Formula  Space group  Case  Method  Remark  Result
hydroxylated (001) face of anatase-phase TiO2 bearing 4.7 terminal OH groups per square nanometer  -  surface Ti atom (bonded to 5 O, and to O of the adsorbate; 1.7 Å below the adsorbate-free surface's top heavy atom) beside intact adsorbed MoO2Cl2, surface coverage 0.78 nm⁻²  PBEsol ΔSCF on r2SCAN+rVV10 geometries  its lab check passed, but had no case like this; the real surface's full reconstruction is left out; its calibration, in a metal, may not carry over; less sure for a transition metal in a compound  Ti 2p3/2 BE (vs. E_vac of the adsorbate-free surface, one-point calibration to experiment) 463.19 eV
a-InGaZnO (In:Ga:Zn = 1:2:1)  -  O atom (bonded to 1 In, 1 Ga and 1 Zn; 3.05 Å from the defect) at interstitial H (charge -1; as a hydroxyl; nearest metals Ga at 2.2 Å, Zn at 2.4 Å, Zn at 2.5 Å, Ga at 2.5 Å and Zn at 2.6 Å)  r2SCAN meta-GGA  such values missed their lab check; a learned potential made the glass; metals trap two of the electrons, and in HSE06 such forms are almost never as stable as charge +1; includes a lasting rearrangement of the glass  electric quadrupole coupling constant C_Q of the O-17 nucleus 5.54 MHz; EFG tensor asymmetry 0.28
SiC  F-43m  under a constant hydrostatic pressure of 4 GPa, in tension along [100], other stresses relaxed, stress and strain counted from the hydrostatic state  RPBE  not checked against measurements  ideal tensile strength (first maximum of the true stress) 92.5 GPa; engineering tensile strain at peak stress 32.5 %
O_i near the SiO2/4H-SiC interface on the polar c-plane faces  -  interface 2, 4H-SiC(000-1) (C face) against a-SiO2, site 5.0 Å into the SiO2, nearest neighbours 2 Si for charge 0 and 2 Si for charge -2  HSE06 hybrid DFT  one site in one model  total spin magnetic moment (q = 0) 0.00 μB; shortest bond length of the O atom, to Si, charge state 0 1.600 angstrom; Q(O) from IAO analysis, charge state 0 -0.92 e
reaction SiH3Cl* → SiH2Cl* + H* on Ni-terminated δ-Ni2Si(100) (axes b < a < c) precovered with 2.9 PF3 per nm²  -  periodic surface cell of 1.05 square nanometres  harmonic transition-state theory on optB88-vdW//rev-vdW-DF2  the same calculation in rev-vdW-DF2 missed its lab check on clean surfaces' barriers; the layer rearranges into a higher form than its reference, and a lower one may exist  log10 of the reverse reaction rate per site in s⁻¹ at unit coverages and 300 °C 11.0
SiO2(101) (α-cristobalite, 4.9 single silanols/nm²)  -  band of the N-N stretch of NH bonded to Hf and N (mixed with the symmetric N-C stretch of CH3 bonded to N; rock of CH3 bonded to N; one mode per cell) at the reacting site after the step O-HfCl3* + Me2NNH2 → O-HfCl2(NHNMe2)* + HCl (earlier: HfCl4 binds at O-H and loses Cl as HCl), slab model with a cell area of 1.6 nm²  r2SCAN+rVV10  not checked against measurements; the product may have lower forms  infrared band strength per cell for out-of-plane polarisation 36 km/mol
interstitial oxygen near the interface between SiO2 and Si(110)  -  4.8 Å deep into amorphous SiO2 (interface 1), Q = 0 bonded to 2 Si, Q = -2 bonded to 2 Si, Fermi level at the Si valence band maximum, with respect to O2 molecules  HISS  one site in one model; the defect moves or rebonds away from this site; not checked against measurements  defect formation energy in charge state 0 1.29 eV
HfH(NH2)(ads) → HfH(ads) + NH2(ads) on mixed-terminated (Hf/N) HfN(100)  -  -  rev-vdW-DF2  this method puts whole depositions too far uphill  energy change of the surface reaction, each species adsorbed on its own 1.33 eV